Calculated properties

orthorhombic zinc gallium oxide ZnGa₂O₄ [#74]; PET-OMat-S (machine-learned potential); lowest ω_opt(Γ) (< 0 if imaginary): 95.69 cm^-1; directionally averaged lattice thermal conductivity κL at 300 K: 14.03 W/(m K); isotopically pure lattice thermal conductivity κ_pure at 300 K, averaged over x, y and z: 14.27 W/(m K); vs measured: ZnGa2O4 (spinel, Fd-3m): thermal conductivity = 22.13 W/(m K) (single crystal, 298 K)
BaSr3SbBr5 [Imm2], -2.4% biaxial strain in the (010) plane, other dimensions held; DFT-PBEsol (remark: doubtful); relative permittivity εr (electronic contribution, averaged over directions): 4.606; directionally averaged long-wavelength refractive index: 2.146
tetragonal ordered ZnGe₀.₅Si₀.₅As₂ [#121]; PET-OMat-S (machine-learned potential); modulus of rigidity (Hill average): 38.48 GPa; aggregate Young's modulus Y (VRH): 95.66 GPa; elastic stiffness coefficient c11: 97.05 GPa; elastic stiffness coefficient c12: 43.56 GPa; elastic stiffness coefficient c13: 44.67 GPa; elastic stiffness coefficient c33: 98.52 GPa
triclinic GaPSSe₃ [#1], under biaxial strain of +1.5% in the (001) plane; DFT-HSE06; calculated smallest direct gap: 2.934 eV